reaction Ir(MeCp)(cod)* → Ir(cod)* + (MeCp)* on Ir(111) precovered with 7.4 O per nm², 1.61 nm² cell, cod: 1,5-cyclooctadiene | optB88-vdW//rev-vdW-DF2 (remark: the same calculation in rev-vdW-DF2 missed its lab check on clean surfaces' barriers; DFT didn't follow the whole path; it binds differently on the clean surface; the clean surface's value is doubtful) | difference in gas-referenced transition-state energy between the covered and clean surfaces (covered − clean) 0.36 eV
sinoite (Si$_{2}$N$_{2}$O), vanadium incorporated on the Si sublattice, charge 0, spin 1/2, about C1 symmetry, nucleus: Si with 1 O at 1.62 Å and 3 N at 1.72 Å, 3.03 Å from the atom with the most spin, mean of 2 alike | DD-PBE0 on HSE06 geometries | Voronoi spin population of the atom 0.006 electrons
amorphous Ga$_{2}$O$_{3}$, O atom (bonded to 3 Ga; 2.96 Å from the defect) at an O vacancy holding two H (charge +2; as one H on metal and a hydroxyl; the missing O was bonded to 3 Ga; nearest metals Ga at 1.8 Å, Ga at 1.9 Å, Ga at 2.3 Å, Ga at 3.0 Å and Ga at 3.7 Å) | DFT-r2SCAN (remark: such values missed their lab check; a learned potential made the glass) | ¹⁷O QCC (C_Q) 6.33 MHz | η (EFG) 0.31
AlN, complex formed by O incorporated on the N sublattice and O incorporated on the N sublattice, charge +1, spin 1/2, about Cs symmetry | DFT-HSE06 (remark: this charge is never the stable one) | total spin-up minus spin-down population of the Al atoms 0.58 electrons | total spin-up minus spin-down population of the N atoms 0.23 electrons | total spin-up minus spin-down population of the O atoms 0.19 electrons
reaction Ru(acac)2(CO)2(g) + Al(CH3)3(g) → RuAl(s) + 9/4 CHCCCH(g) + 6 CO(g) + 37/4 H2(g), acac: acetylacetonate | r2SCAN+rVV10//rev-vdW-DF2 (remark: this method missed its lab check, putting depositions too far uphill) | reaction energy without zero-point or thermal corrections 20.54 eV | reaction free energy at 200 °C with each gas at 1 bar 8.01 eV | reaction free energy at 300 °C with each gas at 1 bar 5.90 eV | reaction free energy at 400 °C with each gas at 1 bar 3.76 eV
Ta diffusion along the Σ3 (111)[1-10] symmetric tilt grain boundary in fcc Rh | DFT-PBEsol (remark: the same calculation in r2SCAN missed its lab check) | E$_{m}$ of the substitutional Ta–Rh vacancy pair along [1$\bar{1}$0] 2.02 eV | E$_{m}$ of the substitutional Ta–Rh vacancy pair along [11$\bar{2}$] 2.02 eV
Ge(111), with one H on each top Ge atom, etch step (*Ge)3GeCl + HF(g) → (*Ge)2GeClF + *GeH (HF breaking the Ge-Ge back bond), 1.25 nm² cell | rev-vdW-DF2//r2SCAN+rVV10 (remark: r2SCAN+rVV10 missed its lab check on barriers) | energy barrier from the adsorbed state 2.11 eV | energy of the transition state relative to the isolated reactants 1.82 eV | reverse activation energy 1.24 eV
clean monoclinic HfO$_{2}$($\bar{1}$11) slab, surface Hf atom (bonded to 6 O, and to O of the adsorbate; 1.4 Å below the adsorbate-free surface's top heavy atom; one of 3 alike) beside intact adsorbed dicobalt hexacarbonyl tert-butylacetylene, coverage 0.76 per nm² | r2SCAN ΔSCF on r2SCAN+rVV10 geometries (remark: its lab check passed, but had no case like this; at best metastable, as a reacted form is lower; less sure, as electrons probably drifted into a level that the hole pulls down; less sure for a transition metal in a compound) | Hf 4f7/2 BE shift from the substrate signal 0.11 eV | final-state (screening) contribution to the Hf 4f7/2 binding energy shift from the substrate line 0.03 eV
amorphous SiO2 with 4.1 F per nm², ligand transfer F* + HI → I* + HF, which hands I to a top Si atom (originally bonded to 3 O and 1 F), 1.45 nm² cell | ωB97M-V//r2SCAN+rVV10 (remark: not checked against measurements; one patch of a glass that a learned potential made; the surface is metastable, as it has a lower form) | E$_{ads}$ before reaction (negative = bound) -0.33 eV | reaction energy ΔE = E(separated products) − E(separated reactants) 0.78 eV | reaction energy before product desorption, relative to the separated reactants 0.60 eV | desorption energy of the volatile product 0.18 eV
amorphous 1:4:1 indium-gallium-zinc oxide, In atom (bonded to 6 O; 3.58 Å from the defect) at an O vacancy (charge 0; the missing O was bonded to 1 Ga and 2 Zn; nearest metals Zn at 1.5 Å, Ga at 1.7 Å, Zn at 1.9 Å, Ga at 3.2 Å and In at 3.6 Å) | LAK on r2SCAN geometries (remark: such values missed their lab check, which had only other elements; a learned potential made the glass; includes a lasting rearrangement of the glass) | quadrupole coupling constant C_Q of ¹¹⁵In -113 MHz
c-BN, complex formed by a B vacancy defect and S incorporated on the N sublattice, charge -1, spin 1/2, about C3v symmetry, nucleus: B with 4 N at 1.51 to 1.60 Å, 3.52 Å from the atom with the most spin, mean of 3 alike | DFT-HSE06 (remark: in a test radical the isotropic part was over 25% off the all-electron value) | smallest-magnitude principal value of the ¹¹B hyperfine tensor -1.07 MHz | middle ¹¹B hyperfine tensor eigenvalue (ordered by magnitude) -1.85 MHz | largest-magnitude principal value of the ¹¹B hyperfine tensor 2.93 MHz | core-polarization correction to the ¹¹B Fermi-contact hyperfine coupling -0.18 MHz
CH$_{4}$ on alpha-Al$_{2}$O$_{3}$(0001) bearing 5.1 singly coordinated OH and 5.1 bridging OH per nm², coverage 0.73 per nm², intact | RPBE-D3//r2SCAN+rVV10 (remark: not checked against measurements) | electronic adsorption energy ΔE$_{ads}$, exothermic negative -0.18 eV